DFT results

| formula | case | method | remark | result |
|---|---|---|---|---|
| 0.9 HBr nm⁻² on initially bare 4H-SiC(11-20) | simulation cell with a 1.07 nm² cross-section parallel to the surface | HSE06//r2SCAN+rVV10 | r2SCAN+rVV10 missed its lab check on level shifts | E_HOMO of the slab's top half (vs. vacuum level) -6.04 eV; CBM of the slab's upper half vs. vacuum -4.47 eV |
| an O vacancy near the interface of SiO2 on the polar faces of 4H-SiC | 3.1 Å into the amorphous SiO2 from interface 1, the Si face, (0001), of 4H-SiC against SiO2, total charge 0, reaction: Si-Si + a free H atom → Si• + H-Si, or a bridge of H | RPBE | one path at one site in one model; not checked against measurements | reverse barrier 1.72 eV |
| NH2 adsorbed on Si/Ti-terminated Ti5Si3(0001) | 1.44 nm² of surface per periodic cell | RPBE//rev-vdW-DF2 | not checked against measurements; the surface itself rearranges; the program warned about an electronic state | average formation energy per adsorbed species at 12.5 per square nanometre, relative to NH3 and H2 in the gas phase 0.20 eV |
| reaction SiH3N(CH3)2* → N(CH3)2* + SiH3* on Co/Si-terminated CoSi(100) precovered with 3.4 N(CH3)2 per nm² | 1.17 nm² of surface per periodic cell | RPBE//rev-vdW-DF2 | the layer rearranges into a higher form than its reference, and a lower one may exist; it may split as it lands; the barrier may be too high, as the path starts above the reactants' lowest state; the reactant is unbound in this method, so this means little | forward barrier Ea,fwd, referenced to the adsorbed reactant 1.60 eV |
| dimerized Si(100) (2×1) fully covered by OH/H pairs, one per dimer, with the OH groups in line along one side of the row | N atom (bonded to 2 C and Al; one of 2 alike) of intact adsorbed Al(NMe2)3, coverage = 0.85/nm2 | r2SCAN+rVV10 | the surface is metastable, as it has a lower form; at best metastable, as a reacted form is lower | distance from N to its nearest bonded C neighbour 1.44 Å; longest N–C bond length 1.45 Å; interatomic distance between bonded N and Al atoms 1.80 Å; height relative to the topmost heavy atom of the surface before adsorption 2.1 Å |
| AlH2F/D0_23-ZrAl3(110) (Al-terminated) | - | detailed balance with unit sticking on optB88-vdW//rev-vdW-DF2 | the same calculation in rev-vdW-DF2 missed its lab check on binding energies | lg(k_des/s⁻¹) at T = 200 °C -3.6; lg(k_des/s⁻¹) at T = 300 °C 0.0; lg(k_des/s⁻¹) at T = 400 °C 2.5 |
| hexagonal La2O3(0001) with no adsorbates | etch step *LaBr2 + HBr(g) → *LaBr2-Br + H (on 1 O), where Br is shared with La (HBr splitting its H-Br bond; once the site has reacted with 2 HBr), computational cell spanning 1.20 nm² in the surface plane | r2SCAN+rVV10 | - | newly formed La–Br bond distance in the product state 3.11 Å |
| the aqueous conversion of [Ce(HO2)(O2)(H2O)5]⁺ (roughly capped square antiprismatic, singlet, ligand bound by 3 O and 1 OH, protonated at coordinated O) to [Ce(HO2)(O2)(H2O)3]⁺ (capped trigonal prismatic, singlet, ligand bound by 3 O and 1 OH, protonated at coordinated O) | balanced by liquid water; ligand, in any protonation state: peroxide | r2SCAN-D4/SMD//B3LYP-D4 with no outer waters | not checked against measurements | standard Gibbs free energy change at 25 °C 7.9 kJ mol⁻¹ |
| N at the Σ5 (001) twist grain boundary in fcc Ir | one solute atom per 0.74 nm² | r2SCAN meta-GGA | only its sign was checked against measurements | Rice-Wang change in work of separation per solute atom, solute at its most stable site on either fracture surface (negative if embrittling) -1.45 eV; ΔW_sep per unit area with the solute on its preferred fracture surface, at the most stable site -0.31 J m⁻² |
| NH3-promoted aqueous-phase hydrolysis of the Si-Ge linkage in the SiH(OH)2-GeH3 cluster representing SiGe | 3 additional explicit water molecules, 1 M etchant, associative mechanism | PBE0-D3(BJ)/SMD//B3LYP-D4 | this method missed its lab check; in ωB97M-V/SMD it lies below a neighboring minimum, so is no barrier from that side | ΔG_TS2 relative to the free reactants (Si-Ge breaking, T = 25 °C) 36.2 kJ mol⁻¹ |
| Ni(CO)4(g) + 9 AlH(CH3)2(g) → NiAl3(s) + 6 Al(CH3)3(g) + 4 CO(g) + 9/2 H2(g) | - | ωB97M(2) with measured sublimation enthalpies and rev-vdW-DF2's formation energy of the solid | the same calculation in ωB97M-V missed its lab check | reaction enthalpy ΔH at T = 298 K -1.35 eV |
| InAs (F-43m) with Mn on 3.12% of the In sites (5.6×10²⁰ cm⁻³) | periodic array of neutral dopants, at the undoped r2SCAN+rVV10 lattice, no spin-orbit coupling | r2SCAN meta-GGA | not checked against measurements | v_doped/v_undoped (band velocity at the Fermi surface, supercell folding corrected) 0.96; unfolded-band spectral weight at kF 83 %; relative Mn weight in the band's Fermi-surface states 7.4 %; percentage contribution of the replaced atom to the undoped band at the Fermi level 0.8 % |